| compound | case | functional | remark | film-center-to-bulk ratio of out-of-plane polarization [%] |
|---|---|---|---|---|
| a shorted capacitor of polar (Pca21) ZrO2 (001) between N-ended TiN(111) electrodes | 8 cation planes thick, rock-salt TiN strained to fit the film, abrupt single-domain model, polarization counted from cubic fluorite | r2SCAN+rVV10 | not checked against measurements; an electrode reconstructed | 132 |
| polar Pca2_1 ZrO2(111) slab between the (0001) faces of two cobalt electrodes shorted together | 6 cation planes thick, hcp Co strained to fit the film, abrupt single-domain model, polarization counted from cubic fluorite | r2SCAN+rVV10 | not checked against measurements; an electrode reconstructed | 101 |
| TaN/Al0.86B0.14N/TaN stack in short circuit ((0001)-oriented wurtzite film, N-terminated (111) electrodes) | 8 cation planes thick, ordered alloy with zigzag chains of the rarer cation, rock-salt TaN strained to fit the film, single domain | r2SCAN+rVV10 | not checked against measurements; an electrode reconstructed; an interface reacted | 102 |
| polar Pca2_1 Hf0.5Zr0.5O2(111) slab between the (0001) faces of two ruthenium electrodes shorted together | 6 cation planes thick, ordered alloy, hcp Ru strained to fit the film, abrupt single-domain model, polarization counted from cubic fluorite, with Hf in place of all the outermost cations at its top interface, polarized away from the top interface | r2SCAN+rVV10 | not checked against measurements | 111 |
| shorted metal-ferroelectric-metal structure of Pca2_1 Hf0.5Zr0.5O2(001) with O-terminated IrO2(100) as top and bottom electrodes | 8 cation planes thick, ordered alloy, rutile IrO2 strained to fit the film, abrupt single-domain model, polarization counted from cubic fluorite, with 1/2 N added for each outermost cation at its top interface, polarized away from the top interface | r2SCAN+rVV10 | not checked against measurements; an electrode reconstructed | 72 |